First-principles data

MnIn2CrO7 (C2/m) / r²SCAN+U / total magnetic moment per atom: 0.45 μB per atom
manganese trifluoride (MnF3) (R-3), transition: Curie / PBE force theorem, Monte Carlo / Curie temperature from the magnetic force theorem: 206 K
GdMn2H6 (F-43m) / r²SCAN / mean atomic volume: 8.3 Å³/atom
CaAlIrO5 (C2/c) / r²SCAN / heat of formation: -2.23 eV per atom
Li8Cu2O5 (I4/m) / r²SCAN / heat of formation: -1.69 eV per atom
ScCuAl (Cmcm) / GGA-PBE / mean atomic volume: 16.5 Å³/atom
Lu2Ag2In (P4/mbm) / GGA-PBE / calculated band gap Eg: 0.00 eV
Cs3Rb2(SCN)5 (Cm) / r²SCAN / heat of formation: -0.52 eV per atom
YZrRh2 (Fm-3m) / r²SCAN / heat of formation: -0.80 eV per atom
Cs4KF5 (I4/m) / HSE / calculated lowest direct bandgap: 7.43 eV
NbReO4Cl4 (Cm) / r²SCAN / heat of formation: -1.70 eV per atom
AuCd-type MoIr / r²SCAN / heat of formation: -0.35 eV per atom